DFT results

| formula | symmetry | method | remark | K0 [GPa] |
|---|---|---|---|---|
| ordered CdGeP1.5As0.5 | C2, no. 5 | SevenNet-l3i5+D3(BJ) (machine-learned potential) | - | 67 |
| Mo2PtNi | Cmmm, no. 65 | MACE-MPA-0 (machine-learned potential) | - | 267 |
| ordered Al2S2Te0.5Se0.5 | Cm, no. 8 | rVV10 | - | 30 |
| Au2GeS3 | Cc, no. 9 | GGA-PBEsol | - | 39 |
| ordered In0.75Ga0.25Te0.25Se0.5S0.25 | Pm, no. 6 | GGA-PBEsol | doubtful: it relaxed to a cell whose proportions differ from the given one's by over 8% | 34 |
| PbAl2S4 | I422, no. 97 | SG4 | - | 44 |
| AgCuAl | I4mm, no. 107 | GGA-PBEsol | - | 130 |
| ordered Zr0.75Ti0.25TaSi | Amm2, no. 38 | PET-OMAD-S (machine-learned potential) | - | 153 |
| Cu2CdSnSe3Te | Cm | PET-OMAD-S+D3(BJ) (machine-learned potential) | - | 63 |
| Tl2GeCl5Br | I4mm, no. 107 | PET-OMAD-S (machine-learned potential) | - | 18 |
| HfZr2N | C2, no. 5 | GGA-PBEsol | - | 149 |
| VNO | P2_1/c, no. 14 | GGA-PBEsol | - | 257 |
| In6PSb5 | Pmm2, no. 25 | PET-OMat-S (machine-learned potential) | - | 39 |
| ScAgS2 | P3m1, no. 156 | GGA-PBEsol | - | 80 |
| Ca2Fe3CoSi2P2 | C2, no. 5 | GGA-PBEsol | - | 124 |
| Ti4AuAsN2 | P-6m2 | GGA-PBEsol | - | 193 |